DFT results

With r²SCAN on r²SCAN+rVV10 geometries, we obtain for a C atom (in C2H4; bonded to 2 H and C, and to Si of the surface; one of 2 alike) of reacted C2H4 (inserted into a surface Si-Si bond) on silicon (100) surface in the 2×1 reconstruction with one chlorine atom bonded to each dimer atom (adsorbed at a surface density of 0.85 × 10¹⁴ per cm²) (remark: other products may be lower) a Bader atomic charge q(C) in the electronic ground state of -0.61 e, a Bader charge on C in the core-hole state, including the charge of the hole of -1.36 e and a Bader electrons gained by the adsorbate upon core-hole creation (overestimates the charge transfer) of 0.41.
With r²SCAN on r²SCAN+rVV10 geometries, we obtain for a C atom (bonded to 3 H and C; one of 4 alike) of intact adsorbed SiH3(NiPr2) on clean RuAl(110) slab (adsorbed at a surface density of 1.00 × 10¹⁴ per cm²) (remark: at best metastable, as a reacted form is lower) a Bader atomic charge q(C) in the electronic ground state of -0.02 e and a range of initial-state C 1s core-level shifts among like atoms (max − min) of 0.37 eV.
With r²SCAN on r²SCAN+rVV10 geometries, we obtain for a C atom (in C5HF6O2, which has no bond to the surface; bonded to O and 2 C; one of 2 alike) of reacted hexafluoroacetylacetone (enol) (split into C5HF6O2 (with no bond to the surface) and H (on O)) on hydroxylated α-Al2O3(0001), with 15.3 bridging OH per nm² (coverage 0.73 per nm²) (remark: other products may be lower) a Bader atomic charge q(C) in the electronic ground state of 0.91 e and a range of initial-state C 1s core-level shifts among like atoms (max − min) of 0.09 eV.
Calculations on a C atom (in C6H15InN; bonded to 3 H and In) of reacted (3-dimethylaminopropyl)dimethylindium (split into C6H15InN (on Cu) and CH3 (on Cu)) on Cu(111) (clean surface) (adsorbed at a surface density of 1.14 × 10¹⁴ per cm²) with r²SCAN on r²SCAN+rVV10 geometries (remark: other products may be lower) yield a Bader atomic charge q(C) in the electronic ground state of -0.31 e, a Bader charge on C in the core-hole state, including the charge of the hole of -1.17 e and a Bader electrons gained by the adsorbate upon core-hole creation (overestimates the charge transfer) of 0.70.
Calculations on a C atom (bonded to H and 2 C, and to N of the surface; C-C 1.55 to 1.57 Å, C-surface N 1.49 Å) of intact adsorbed aniline on beta-Si3N4 (0001) (clean surface) (adsorbed at a surface density of 0.67 × 10¹⁴ per cm²) with r²SCAN on r²SCAN+rVV10 geometries (remark: the surface is metastable, as it has a lower form) yield a Bader atomic charge q(C) in the electronic ground state of 0.41 e, a Bader charge on C in the core-hole state, including the charge of the hole of -0.63 e and a Bader electrons gained by the adsorbate upon core-hole creation (overestimates the charge transfer) of 0.74.
With r²SCAN on r²SCAN+rVV10 geometries, we obtain for a C atom (in C3H8Si; bonded to 2 H and Si) of the adsorbed product of the step O-SiMe3* + H → O-SiMe2(CH2)* + H2 (earlier: SiMe3(NMe2) binds at O-H and loses NMe2 as HNMe2) on α-cristobalite SiO2(101) with 4.9 single silanols per nm² (coverage 0.61 per nm²) (remark: the product may have lower forms; less sure, as electrons probably drifted into a level that the hole pulls down) a Bader charge on C in the core-hole state, including the charge of the hole of -1.27 e, a μ_spin(C) with the core hole of 0.41 μB and a Bader electrons gained by the adsorbate upon core-hole creation (overestimates the charge transfer) of 0.23.
Calculations on an additional C atom in a-TaN (in one cell, at the most stable site, with nearby atoms Ta 2.11, Ta 2.16, Ta 2.16, Ta 2.19, Ta 2.27, Ta 2.31 Å away) with r²SCAN (remark: a most stable site has a host atom moved to another place, and a lower one may have been missed; a learned potential made the glass) yield a Bader atomic charge q(C) of -1.88 e, an est. partial vol. of C of 5.9 Å3 and a maximum atomic displacement in the host (occurring for N) of 2.05 Å.
Calculations on a C atom (bonded to 3 H and N; one of 2 alike) of intact adsorbed SiH3(NMe2) on bare a-InGaZnO4 surface (adsorbed at a surface density of 0.86 × 10¹⁴ per cm²) with r²SCAN on r²SCAN+rVV10 geometries (remark: one small patch, and a learned potential made the glass; at best metastable, as a reacted form is lower) yield a Bader atomic charge q(C) in the electronic ground state of 0.28 e, a Bader charge on C in the core-hole state, including the charge of the hole of -0.80 e, a Bader electrons gained by the adsorbate upon core-hole creation (overestimates the charge transfer) of 0.19 and a range of initial-state C 1s core-level shifts among like atoms (max − min) of 0.33 eV.
Calculations on a C atom (bonded to 3 H and C; the higher in binding energy of 2 such; one of 2 alike) of gaseous tris(isopropylcyclopentadienyl)lanthanum (La(iPrCp)3) (gas phase, single molecule) with r²SCAN on r²SCAN+rVV10 geometries yield a Bader atomic charge q(C) in the electronic ground state of -0.02 e and a Bader charge on C in the core-hole state, including the charge of the hole of -1.12 e.
With r²SCAN on r²SCAN+rVV10 geometries, we obtain for a C atom (bonded to 3 H and Si; one of 3 alike) of intact adsorbed SiMe3(OH) on Ru(0001) (clean surface) (adsorbed at a surface density of 0.99 × 10¹⁴ per cm²) a Bader atomic charge q(C) in the electronic ground state of -0.78 e, a Bader charge on C in the core-hole state, including the charge of the hole of -1.45 e, a Bader electrons gained by the adsorbate upon core-hole creation (overestimates the charge transfer) of 0.32 and a range of initial-state C 1s core-level shifts among like atoms (max − min) of 0.19 eV.
With r²SCAN on r²SCAN+rVV10 geometries, we obtain for a C atom (bonded to 3 F and C; one of 2 alike) of intact adsorbed hexafluoroacetylacetone (enol) on bare NiAl(110) (coverage 1.08 per nm²) a Bader atomic charge q(C) in the electronic ground state of 1.83 e, a Bader charge on C in the core-hole state, including the charge of the hole of 0.83 e, a Bader electrons gained by the adsorbate upon core-hole creation (overestimates the charge transfer) of 0.63 and a range of initial-state C 1s core-level shifts among like atoms (max − min) of 0.17 eV.
Calculations on a C atom (in C4F2; bonded to 2 C, and to Ta of the surface) of reacted hexafluorobutadiene (split into C4F2 (on N and Ta) and 4 × F (on Ta)) on adsorbate-free cubic-phase TaN(100) with structural distortion (adsorbed at a surface density of 0.65 × 10¹⁴ per cm²) with r²SCAN on r²SCAN+rVV10 geometries (remark: the thin slab distorts; the surface is metastable, as it has a lower form; other products may be lower) yield a Bader atomic charge q(C) in the electronic ground state of -0.20 e, a Bader charge on C in the core-hole state, including the charge of the hole of -1.36 e and a Bader electrons gained by the adsorbate upon core-hole creation (overestimates the charge transfer) of 0.93.